Calculated properties

| Formula | Symmetry | Theory | Result |
|---|---|---|---|
| monoclinic K2Cu2ThSe4 | C2/m, monoclinic | r2SCAN + SOC | r2SCAN band gap with spin-orbit coupling 1.02 eV |
| orthorhombic Ba2RhO5 | Pnma, orthorhombic | r2SCAN meta-GGA | density of states effective mass for electrons 11 m₀; N_C (300 K) 9.4e+20 cm⁻³; energy distance to the next-lowest conduction band with the same spin orientation 0.00 eV; hole effective mass 9.3 m₀; valence-band density-of-states effective mass 8.9 m₀; effective DOS N_v (T = 300 K) 6.7e+20 cm⁻³ |
| cubic NiTe2 | Pa-3, cubic | r2SCAN meta-GGA | Ni 3d orbital occupancy per atom 8.8; band center ε_3d − E_F of occupied Ni states -2.55 eV; Te 5s orbital occupancy per atom 1.9; band center ε_5s − E_F of occupied Te states -12.03 eV; Te 5p orbital occupancy per atom 4.2; band center ε_5p − E_F of occupied Te states -3.88 eV |
| monoclinic C2H3ClCu2N4S | C2/c, monoclinic | r2SCAN+rVV10 | average partial charge on copper by Bader partitioning 0.71 e; average partial charge on carbon by Bader partitioning 0.37 e; average partial charge on nitrogen by Bader partitioning -0.48 e; average partial charge on hydrogen by Bader partitioning 0.09 e; average partial charge on sulfur by Bader partitioning 0.16 e; average partial charge on chlorine by Bader partitioning -0.67 e |
| hexagonal Sc3IrZn3Ge2 | P-62m, hexagonal | r2SCAN meta-GGA | small-sphere absorption in water over the 400–700 nm range 13 μm²/μm³; small-sphere absorption in water over the 700–1350 nm range 5.5 μm²/μm³ |
| Lu2Ir3Si5 | Ibam | r2SCAN meta-GGA | volume per atom 16 Å3/atom |
| tetragonal PdSn5As4 | I4/mmm, tetragonal | r2SCAN meta-GGA | DOS at E_F with SOC 0.42 per eV per atom |
| orthorhombic Ca2PtGeSi2 | Fmmm, orthorhombic | r2SCAN meta-GGA | ε_1 at 633 nm 8.2; Im(ε) at 633 nm 11 |
| orthorhombic TiCuZn6 | Amm2, orthorhombic | r2SCAN meta-GGA | formation energy from the elements -0.1 eV/atom |
| V2Mn3Si | Cmmm | r2SCAN meta-GGA | resistivity × MFP, worst axis 26.4 ×10⁻¹⁶ Ω m²; spin polarization of the current 78 % |
| Hf3Mn2Co | Pmmm | r2SCAN meta-GGA | average partial charge on hafnium by Bader partitioning 1.15 e; average partial charge on manganese by Bader partitioning -1.07 e; average partial charge on cobalt by Bader partitioning -1.31 e |
| Cu7PSe6 | Pna21 | r2SCAN meta-GGA | electron mass parallel to the b-axis 0.44 m₀; electron mass parallel to the c-axis 0.61 m₀; m_e*[100] 0.68 m₀ |
| monoclinic Fe3Al | P2/m, monoclinic | r2SCAN meta-GGA | small-sphere absorption in water over the 400–700 nm range 17 μm²/μm³; small-sphere absorption in water over the 700–1350 nm range 5.4 μm²/μm³ |
| orthorhombic RbIr2F11 | Ibam, orthorhombic | r2SCAN meta-GGA | electric field gradient (EFG) V_zz at rubidium nuclei 1.56 ×10²¹ V/m²; asymmetry parameter of the electric field gradient at Rb 0.96; magnitude of the Rb quadrupole coupling constant 5.04 MHz; highest Rb NQR frequency 2.88 MHz |
| monoclinic PmTbIn2Te4 | P2/m, monoclinic | r2SCAN+rVV10 | DOS at E_F with SOC 0.03 per eV per atom |
| Mg2CuAg5 | Pbam | r2SCAN meta-GGA | reflection dip wavelength λ_dip 480 nm; dip reflectance 48 % |